Calculated properties

HSE06 (relaxed in HSE06) predicts that H interstitial in amorphous In2O3 (number of atoms: 180, sample index: 2, Fermi level: CBM, reference: ½H2) (remark: a learned potential made the glass; not checked against measurements) has a minimum formation energy among the sites for charge +1 of -1.78 eV and a ΔEf(q = -1) at the lowest-energy site, with q = -1 limited to the hydride of 1.07 eV. DFT-HSE06 gives oxygen vacancy, amorphous InGaZnO4, 3 K/ps cooling (number of atoms: 168, sample index: 3, Fermi level: CBM, reference: ½O2) (remark: a learned potential made the glass; not checked against measurements) a minimum formation energy among the sites for charge +2 of 2.12 eV and a minimum formation energy among the sites for charge 0 of 2.42 eV. DFT-r2SCAN gives O vacancy in amorphous In–Ga–O with a cation ratio In:Ga of 1:5 (number of atoms: 180, sample index: 3, Fermi level: CBM, reference: ½O2) (remark: a learned potential made the glass; not checked against measurements) a minimum formation energy among the sites for charge +2 of 2.47 eV and a minimum formation energy among the sites for charge 0 of 2.99 eV. HSE06 (relaxed in HSE06) gives interstitial H in amorphous In-Ga-Zn oxide (In:Ga:Zn = 2:1:3) (162-atom sample no. 3, Fermi level at the conduction band minimum, against ½H2) (remark: a learned potential made the glass; not checked against measurements) a minimum formation energy among the sites for charge +1 of -1.01 eV and a ΔEf(q = -1) at the lowest-energy site, with q = -1 limited to the hydride of 0.62 eV. HSE06 (relaxed in HSE06) predicts that O vacancy in amorphous In–Ga–O with a cation ratio In:Ga of 1:2 (number of atoms: 180, sample index: 2, Fermi level: CBM, reference: ½O2) (remark: a learned potential made the glass; not checked against measurements; corrected for the glass's own relaxation) has a minimum formation energy among the sites for charge +2 of 2.53 eV. DD-PBE0 predicts that hydrogen interstitial (H_i) in a-In-Ga-Zn-O with In:Ga:Zn = 5:1:3 (number of atoms: 168, sample index: 3, Fermi level: CBM, reference: ½H2) (remark: a learned potential made the glass; not checked against measurements; includes a lasting rearrangement of the glass) has a formation energy of a hydroxyl with two nearby trapped electrons at the most stable site in charge state -1 of 0.45 eV. DFT-HSE06 predicts that hydrogen interstitial (H_i) in a-In-Ga-Zn-O with In:Ga:Zn = 2:1:1 (number of atoms: 171, sample index: 4, Fermi level: CBM, reference: ½H2) (remark: a learned potential made the glass; not checked against measurements; includes a lasting rearrangement of the glass) has a formation energy of a hydroxyl with two nearby trapped electrons at the most stable site in charge state -1 of 0.08 eV. HISS gives interstitial H in amorphous In-Ga-Zn oxide (In:Ga:Zn = 1:4:1) (174-atom sample no. 3, Fermi level at the conduction band minimum, against ½H2) (remark: a learned potential made the glass; not checked against measurements; includes a lasting rearrangement of the glass) a formation energy of a hydroxyl with two nearby trapped electrons at the most stable site in charge state -1 of -0.28 eV. HISS gives a-Ga-Zn-O (Ga:Zn = 5:1) containing an H_i defect (number of atoms: 174, sample index: 5, Fermi level: CBM, reference: ½H2) (remark: a learned potential made the glass; not checked against measurements) a minimum formation energy among the sites for charge +1 of 0.17 eV, a ΔEf(q = -1) at the lowest-energy site, with q = -1 limited to the hydride of -0.47 eV and a formation energy of a hydroxyl with two nearby trapped electrons at the most stable site in charge state -1 of -0.53 eV. DFT-r2SCAN predicts that a-Ga-Zn-O (Ga:Zn = 1:1) containing an H_i defect (number of atoms: 162, sample index: 6, Fermi level: CBM, reference: ½H2) (remark: a learned potential made the glass; not checked against measurements) has a minimum formation energy among the sites for charge +1 of -0.64 eV and a ΔEf(q = -1) at the lowest-energy site, with q = -1 limited to the hydride of 0.61 eV. DFT-HSE06 predicts that hydrogen interstitial (H_i) in a-In-Ga-Zn-O with In:Ga:Zn = 10:1:1 (number of atoms: 177, sample index: 7, Fermi level: CBM, reference: ½H2) (remark: a learned potential made the glass; not checked against measurements) has a minimum formation energy among the sites for charge +1 of -1.41 eV and a ΔEf(q = -1) at the lowest-energy site, with q = -1 limited to the hydride of 0.47 eV. DD-PBE0 predicts that vacant O site in amorphous In–Ga–Zn oxide (In:Ga:Zn = 3:2:1) (number of atoms: 174, sample index: 8, Fermi level: CBM, reference: ½O2) (remark: a learned potential made the glass; not checked against measurements) has a minimum formation energy among the sites for charge +2 of 2.93 eV and a minimum formation energy among the sites for charge 0 of 2.12 eV. DD-PBE0 predicts that interstitial H in amorphous In-Ga oxide (In:Ga = 1:1) (180-atom sample no. 5, Fermi level at the conduction band minimum, against ½H2) (remark: a learned potential made the glass; not checked against measurements) has a minimum formation energy among the sites for charge +1 of -0.74 eV and a ΔEf(q = -1) at the lowest-energy site, with q = -1 limited to the hydride of 0.43 eV. DFT-r2SCAN gives an O vacancy in amorphous In-Ga-Zn oxide (In:Ga:Zn = 4:2:3) (168-atom sample no. 6, Fermi level at the conduction band minimum, against ½O2) (remark: a learned potential made the glass; not checked against measurements; corrected for the glass's own relaxation) a minimum formation energy among the sites for charge +2 of 1.68 eV. HSE06 (relaxed in HSE06) gives hydrogen interstitial (H_i) in a-In-Ga-Zn-O with In:Ga:Zn = 1:2:1 (averaged over samples, EF at the CBM, relative to ½H2) (remark: a learned potential made the glass; not checked against measurements) a minimum formation energy among the sites for charge +1 of -0.84 eV and a ΔEf(q = -1) at the lowest-energy site, with q = -1 limited to the hydride of 0.39 eV. DD-PBE0 gives an O vacancy in amorphous In-Zn oxide (In:Zn = 2:1) (168-atom sample no. 4, Fermi level at the conduction band minimum, against ½O2) (remark: a learned potential made the glass; not checked against measurements) a minimum formation energy among the sites for charge +2 of 1.78 eV and a minimum formation energy among the sites for charge 0 of 2.48 eV. HISS predicts that a-In-Zn-O (In:Zn = 1:2) containing an H_i defect (number of atoms: 156, sample index: 5, Fermi level: CBM, reference: ½H2) (remark: a learned potential made the glass; not checked against measurements; the trap may ionise in a larger cell; includes a lasting rearrangement of the glass) has a formation energy of a hydroxyl with two nearby trapped electrons at the most stable site in charge state -1 of 0.24 eV. DD-PBE0 gives O vacancy in amorphous In–Zn–O with a cation ratio In:Zn of 1:1 (averaged over samples, EF at the CBM, relative to ½O2) (remark: a learned potential made the glass; not checked against measurements) a minimum formation energy among the sites for charge +2 of 2.11 eV and a minimum formation energy among the sites for charge 0 of 2.26 eV. HISS gives O vacancy in amorphous Ga–Zn–O with a cation ratio Ga:Zn of 2:1 (number of atoms: 168, sample index: 1, Fermi level: CBM, reference: ½O2) (remark: a learned potential made the glass; not checked against measurements) a minimum formation energy among the sites for charge +2 of 4.15 eV and a minimum formation energy among the sites for charge 0 of 3.13 eV. DD-PBE0 gives interstitial H in amorphous In-Ga-Zn oxide (In:Ga:Zn = 2:2:1) (168-atom sample no. 5, Fermi level at the conduction band minimum, against ½H2) (remark: a learned potential made the glass; not checked against measurements; includes a lasting rearrangement of the glass) a formation energy of a hydroxyl with two nearby trapped electrons at the most stable site in charge state -1 of 0.00 eV. DD-PBE0 gives vacant O site in amorphous In–Ga–Zn oxide (In:Ga:Zn = 1:1:4) (number of atoms: 156, sample index: 1, Fermi level: CBM, reference: ½O2) (remark: a learned potential made the glass; not checked against measurements) a minimum formation energy among the sites for charge +2 of 3.00 eV and a minimum formation energy among the sites for charge 0 of 2.35 eV. DD-PBE0 predicts that vacant O site in amorphous In–Ga–Zn oxide (In:Ga:Zn = 1:1:2) (averaged over samples, EF at the CBM, relative to ½O2) (remark: a learned potential made the glass; not checked against measurements) has a minimum formation energy among the sites for charge +2 of 3.27 eV and a minimum formation energy among the sites for charge 0 of 2.52 eV. HISS predicts that hydrogen interstitial (H_i) in a-In-Ga-Zn-O with In:Ga:Zn = 4:1:1 (number of atoms: 174, sample index: 5, Fermi level: CBM, reference: ½H2) (remark: a learned potential made the glass; not checked against measurements; corrected for the glass's own relaxation) has a minimum formation energy among the sites for charge +1 of -0.71 eV. DFT-HSE06 predicts that O vacancy in amorphous Ga–Zn–O with a cation ratio Ga:Zn of 1:2 (number of atoms: 156, sample index: 6, Fermi level: CBM, reference: ½O2) (remark: a learned potential made the glass; not checked against measurements) has a minimum formation energy among the sites for charge +2 of 3.57 eV. DFT-r2SCAN gives a-In-Zn-O (In:Zn = 5:1) containing an H_i defect (number of atoms: 174, sample index: 5, Fermi level: CBM, reference: ½H2) (remark: a learned potential made the glass; not checked against measurements) a minimum formation energy among the sites for charge +1 of -1.77 eV and a ΔEf(q = -1) at the lowest-energy site, with q = -1 limited to the hydride of 1.01 eV. DD-PBE0 gives interstitial H in amorphous In-Ga-Zn oxide (In:Ga:Zn = 3:1:1) (168-atom sample no. 1, Fermi level at the conduction band minimum, against ½H2) (remark: a learned potential made the glass; not checked against measurements; includes a lasting rearrangement of the glass) a formation energy of a hydroxyl with two nearby trapped electrons at the most stable site in charge state -1 of -0.33 eV. DFT-HSE06 predicts that hydrogen interstitial (H_i) in a-In-Ga-Zn-O with In:Ga:Zn = 2:3:1 (number of atoms: 174, sample index: 4, Fermi level: CBM, reference: ½H2) (remark: a learned potential made the glass; not checked against measurements) has a minimum formation energy among the sites for charge +1 of -1.07 eV and a ΔEf(q = -1) at the lowest-energy site, with q = -1 limited to the hydride of 0.71 eV. DD-PBE0 predicts that vacant O site in amorphous In–Ga–Zn oxide (In:Ga:Zn = 5:1:6) (number of atoms: 162, sample index: 2, Fermi level: CBM, reference: ½O2) (remark: a learned potential made the glass; not checked against measurements; corrected for the glass's own relaxation) has a minimum formation energy among the sites for charge +2 of 2.12 eV. HSE06 (relaxed in HSE06) predicts that O vacancy in amorphous In–Ga–O with a cation ratio In:Ga of 2:1 (number of atoms: 180, sample index: 5, Fermi level: CBM, reference: ½O2) (remark: a learned potential made the glass; not checked against measurements) has a minimum formation energy among the sites for charge 0 of 2.23 eV. DFT-HSE06 gives a-In-Zn-O (In:Zn = 1:3) containing an H_i defect (number of atoms: 153, sample index: 5, Fermi level: CBM, reference: ½H2) (remark: a learned potential made the glass; not checked against measurements) a minimum formation energy among the sites for charge +1 of -1.29 eV, a ΔEf(q = -1) at the lowest-energy site, with q = -1 limited to the hydride of 1.17 eV and a formation energy of a hydroxyl with two nearby trapped electrons at the most stable site in charge state -1 of 0.34 eV. DFT-HSE06 predicts that interstitial H in amorphous In-Ga-Zn oxide (In:Ga:Zn = 2:1:2) (161-atom sample no. 5, Fermi level at the conduction band minimum, against ½H2) (remark: a learned potential made the glass; not checked against measurements; the trap may ionise in a larger cell; includes a lasting rearrangement of the glass) has a formation energy of a hydroxyl with two nearby trapped electrons at the most stable site in charge state -1 of 0.40 eV. DD-PBE0 gives a-In-Zn-O (In:Zn = 1:5) containing an H_i defect (number of atoms: 150, sample index: 6, Fermi level: CBM, reference: ½H2) (remark: a learned potential made the glass; not checked against measurements; includes a lasting rearrangement of the glass) a formation energy of a hydroxyl with two nearby trapped electrons at the most stable site in charge state -1 of 0.20 eV.